Calculated properties

Task: estimate the rev-vdW-DF2//r2SCAN+rVV10 result for the reaction Ge-H* + SiH2(NEt2)2 → Ge-NEt2* + SiH3(NEt2) (ligand's swap with surface hydrogen) on H-terminated Ge(100)-(2×1) with one H per dimer atom (lateral cell area of 1.28 nm²) (remark: not checked against measurements).
Answer: energy of adsorption before reaction, with negative values for bound states -0.58 eV, overall reaction energy, from separated reactants to separated products 0.51 eV, reaction energy ΔE, separated reactants → adsorbed products (before desorption) 0.04 eV and desorption energy of the gaseous product 0.47 eV

Q: What does r2SCAN+rVV10 give for the reaction O-Mg(C5H5)* + N2H4 → O-Mg(NHNH2)* + CpH (co-reactant's ligand exchange; following O-H* + MgCp2 → O-Mg(C5H5)* + CpH; the grafted Mg is bonded to one O and one OH of the surface) on α-cristobalite SiO2(101) slab with 4.9 single Si–OH groups per square nanometer of surface (lateral cell size 1.63 nm²) (remark: not checked against measurements)?
A: The energy change on reactant adsorption (adsorbed minus separated) is -1.18 eV and the E(separated products) − E(separated reactants) at the best site found is 1.19 eV.